First-principles data

Calculations on ScMn2In4 (I4/mmm) with HISS yield a DOS near E_F (about ±0.2 eV) of 0.363 states/eV per atom, a spin polarisation of the electronic states near the Fermi level of -6.65 % and a highest spin moment of any atom of 4.464 μ_B.

With WC, we obtain for Fe2ZnSi (P4/mmm) a DOS near E_F (about ±0.2 eV) of 0.894 states/eV per atom, a ⟨v_F⟩ of 2.831 10⁵ m/s, a spin polarisation of the electronic states near the Fermi level of -65.88 % and a highest spin moment of any atom of 0.696 μ_B.